Computed values

Q: What does Stillinger-Weber (force field) give for ordered Cd₀.₂₅Zn₀.₅Hg₀.₂₅Se₀.₂₅Te₀.₇₅ in Cm, no. 8 (+1% biaxial strain in the (001) plane) (remark: without LO-TO splitting)?
A: The highest zone-center phonon frequency is 286 cm⁻¹.